* Li5Zn2Ni3In5O15 (Cm): r2SCAN crystal density 5.98 g/cc, signed distance to the hull of all other phases (positive above) 52 meV/atom, cohesive energy (E_coh) 4.35 eV atom⁻¹